DFT results

| formula | symmetry | case | theory | ionisation energy [eV] |
|---|---|---|---|---|
| (010) Si surface | P21/m | slab thickness 5.8 Å, H-passivated | DFT-LDA | 5.40 |
| PtSiS | - | (100) slab, thickness ≈ 9 Å, Te substituted for the outermost S | DFT (PBEsol) | 4.69 |
| SiP | - | 2D sheet | HSE06 hybrid DFT | 6.34 |
| (100) Mg3Hf2TiN6 surface | C2/m | thickness t = 6.6 Å | HSEsol | 4.43 |